Computed values

| Crystal | Symmetry | System | Method | Remark | Result |
|---|---|---|---|---|---|
| Mo3 Se6 Te2 Ti1 | Imm2 | - | r2SCAN+rVV10 | - | density of states within about 0.4 eV of the Fermi level 0.451 states/eV per atom |
| RhSn4 | P3121 | at 1.5 GPa | HISS | - | density of states within about 0.4 eV of the Fermi level 0.227 states/eV per atom |
| C1 Ge2 Si3 | P-4m2 | - | DFT-PBEsol | - | density of states within about 0.4 eV of the Fermi level 0.116 states/eV per atom |
| Sn2V2SSe7 | P3m1 | - | rev-vdW-DF2 | - | density of states within about 0.4 eV of the Fermi level 0.612 states/eV per atom; spin polarisation near the Fermi level -5.57 %; largest spin moment on one atom 0.743 μB |
| Nb15 V1 | Cmmm | - | DFT-r2SCAN | - | density of states within about 0.4 eV of the Fermi level 1.388 states/eV per atom |
| C6H14AgN4O12 | P-1 | - | DFT-r2SCAN | - | density of states within about 0.4 eV of the Fermi level 0.084 states/eV per atom |
| Ni2 Pd1 Pt1 | R-3m | ferromagnetically ordered | DFT-PBEsol | - | density of states within about 0.4 eV of the Fermi level 1.522 states/eV per atom; spin polarisation near the Fermi level -43.98 %; largest spin moment on one atom 0.753 μB |
| Ir7 Pb6 Y4 | Im-3m | in the unit cell of Y4Ir7Ge6 | DFT-HSE06 | - | density of states within about 0.4 eV of the Fermi level 0.261 states/eV per atom |
| Sn9Si2C | P3m1 | -2.4% uniaxial strain along [1-100] | DFT-HSE06 | - | density of states within about 0.4 eV of the Fermi level 0.135 states/eV per atom |
| Co3 Fe1 Mn1 Ni3 | Cccm | - | DFT-r2SCAN | - | density of states within about 0.4 eV of the Fermi level 0.714 states/eV per atom; spin polarisation near the Fermi level -52.15 %; largest spin moment on one atom 3.269 μB |
| Co1 Fe1 Mn8 Zn2 | I4/mmm | - | mBEEF | not the ground state; doubtful | density of states within about 0.4 eV of the Fermi level 0.857 states/eV per atom; spin polarisation near the Fermi level 12.96 %; largest spin moment on one atom 3.085 μB |
| Al8 Fe4 La1 | I4/mmm | -0.75% (001) biaxial strain | AM05 | - | density of states within about 0.4 eV of the Fermi level 0.632 states/eV per atom; spin polarisation near the Fermi level -33.43 %; largest spin moment on one atom 1.512 μB |
| Pu5 Si3 | I4/mcm | - | DFT-r2SCAN | - | density of states within about 0.4 eV of the Fermi level 1.449 states/eV per atom; spin polarisation near the Fermi level 90.83 %; largest spin moment on one atom 5.138 μB |
| B1 C2 Sc2 W2 | P1 | +1.6% (001) biaxial strain | r2SCAN+SOC | - | density of states within about 0.4 eV of the Fermi level 0.410 states/eV per atom |
| Al12 Hf3 Nb1 | Im-3m | - | DFT-r2SCAN | - | density of states within about 0.4 eV of the Fermi level 0.470 states/eV per atom |
| Ga1 Mn1 Ru1 Zn1 | F-43m | spin arrangement: tetrahedral | WC | - | density of states within about 0.4 eV of the Fermi level 0.745 states/eV per atom; largest spin moment on one atom 3.016 μB; energy relative to the parallel start 223.4 meV per Mn atom |
| O8 Sn1 V3 | P2 | - | MGGAC | - | density of states within about 0.4 eV of the Fermi level 0.171 states/eV per atom; spin polarisation near the Fermi level 99.98 %; largest spin moment on one atom 1.137 μB |
| In3TiSn2O6 | C2/c | - | DFT-r2SCAN | - | density of states within about 0.4 eV of the Fermi level 0.169 states/eV per atom; energy relative to the C2/m order with 67% unlike pairs -17.49 meV/atom |
| V4Pd4AgAu3 | C2 | - | DFT-r2SCAN | - | density of states within about 0.4 eV of the Fermi level 0.842 states/eV per atom; spin polarisation near the Fermi level 42.16 %; largest spin moment on one atom 1.724 μB |
| As6 La1 Y5 | C2/m | - | DFT-HSE06 | - | density of states within about 0.4 eV of the Fermi level 0.063 states/eV per atom |
| Mn1 O8 Pb1 Sb2 | Cmmm | in the unit cell of MnSnSb2O8 | DFT-r2SCAN | - | density of states within about 0.4 eV of the Fermi level 0.163 states/eV per atom; spin polarisation near the Fermi level 70.09 %; shear modulus (Hill average) 63.71 GPa; Young's modulus (Hill average) 173.4 GPa; largest spin moment on one atom 4.054 μB; Poisson's ratio (Hill average) 0.361 |
| Co1 Pt7 | I4/mmm | in the unit cell of Rh7Co | DFT (LDA) | - | density of states within about 0.4 eV of the Fermi level 1.332 states/eV per atom; largest spin moment on one atom 1.704 μB |
| Pd3 Se4 | Fd-3m | in the unit cell of Mn3Se4 | BEEF-vdW | - | density of states within about 0.4 eV of the Fermi level 0.573 states/eV per atom |
| Ir1 Mn3 Ni2 Si6 | C2/m | - | r2SCAN-L | - | density of states within about 0.4 eV of the Fermi level 0.471 states/eV per atom |